Computed values

crystal; space group; system; theory; remark; result; observed
Ga2Cu2S3Te; C2; -; r²SCAN; -; lowest optical phonon frequency at Γ (imaginary shown as negative) 73.68 cm-1; -
Pt2ZrSi3; I4/mmm; -; MACE-MPA-0 (machine-learned potential); -; lowest optical phonon frequency at Γ (imaginary shown as negative) -143.6 cm-1; -
AlPb4Ca5; P4/mmm; -; PET-OMAD-S (machine-learned potential); -; lowest optical phonon frequency at Γ (imaginary shown as negative) 29.04 cm-1; -
Co5FePt6; Immm; -; MACE-MPA-0 (machine-learned potential); -; lowest optical phonon frequency at Γ (imaginary shown as negative) -86.19 cm-1; -
Ti4W; C2/m; -; MACE-MPA-0 (machine-learned potential); -; lowest optical phonon frequency at Γ (imaginary shown as negative) 89.92 cm-1; -
AgMg2O6Br; R3; -; SevenNet-l3i5 (machine-learned potential); -; lowest optical phonon frequency at Γ (imaginary shown as negative) 60.15 cm-1; -
Nb6MnMg; Pm-3; -; HSE; -; lowest optical phonon frequency at Γ (imaginary shown as negative) 105.6 cm-1; -
anatase hafnium oxide; -; -; GGA-PBEsol; -; "lowest optical phonon frequency at Γ (imaginary shown as negative) 117.5 cm-1; average high-frequency dielectric constant 4.140; n_avg (long-wavelength limit, mean over directions) 2.035; birefringence (n_e − n_o) -0.025"; HfO2 (phase not stated): electronic permittivity = 4 (from refractive index squared), refractive index = 1.95 (infrared)
PtV3N; Pm-3m; -; HSE; -; lowest optical phonon frequency at Γ (imaginary shown as negative) 149.0 cm-1; -
Ca3Mg2Au2P4; P-3m1; -; MACE-MPA-0+D3(BJ) (machine-learned potential); -; lowest optical phonon frequency at Γ (imaginary shown as negative) 52.98 cm-1; -
K4CuCl5; R3m; -; MACE-MPA-0 (machine-learned potential); -; lowest optical phonon frequency at Γ (imaginary shown as negative) -120.6 cm-1; -
Cu2PbGeO4; I222; -; MACE-MPA-0 (machine-learned potential); -; lowest optical phonon frequency at Γ (imaginary shown as negative) -44.39 cm-1; -
VTiSnN4; Cmc21; -; PET-OMat-S (machine-learned potential); -; lowest optical phonon frequency at Γ (imaginary shown as negative) 74.95 cm-1; -
GePb2C2Sn; I-4m2; -; PET-OMat-S (machine-learned potential); -; lowest optical phonon frequency at Γ (imaginary shown as negative) 39.70 cm-1; -
Zr4N2SbS; P-6m2; -; GGA-PBEsol; -; lowest optical phonon frequency at Γ (imaginary shown as negative) 98.71 cm-1; -
Li3PSe4 (lithium tetraselenophosphate); I-42m; -; GGA-PBEsol; -; "lowest optical phonon frequency at Γ (imaginary shown as negative) 43.86 cm-1; average high-frequency dielectric constant 5.401; n_avg (long-wavelength limit, mean over directions) 2.324"; -
C16H20S2; P-1; -; rVV10; doubtful: the cell isn't fully relaxed; lowest optical phonon frequency at Γ (imaginary shown as negative) 50.21 cm-1; -
Ba3O; Cmme; -; MACE-MPA-0 (machine-learned potential); -; lowest optical phonon frequency at Γ (imaginary shown as negative) 31.23 cm-1; -
Hf3SnS5Se3; P3m1; -; PET-OMAD-S+D3(BJ) (machine-learned potential); -; lowest optical phonon frequency at Γ (imaginary shown as negative) 20.62 cm-1; -
WS2; -; sheet, -1% biaxial strain in its plane; WC; -; lowest optical phonon frequency at Γ (imaginary shown as negative) 294.8 cm-1; -
Cd3Hg3S2Se4; P3m1; -; SevenNet-0 (machine-learned potential); -; lowest optical phonon frequency at Γ (imaginary shown as negative) 15.92 cm-1; -
Li2PbF6 (lithium hexafluoroplumbate); P-31m; -; BLYP; -; lowest optical phonon frequency at Γ (imaginary shown as negative) 118.7 cm-1; -
Bi2Ca2O7; C2/m; -; SevenNet-0 (machine-learned potential); -; lowest optical phonon frequency at Γ (imaginary shown as negative) -42.81 cm-1; -
NiNbAs; P-62m; -; LDA; -; lowest optical phonon frequency at Γ (imaginary shown as negative) 120.8 cm-1; -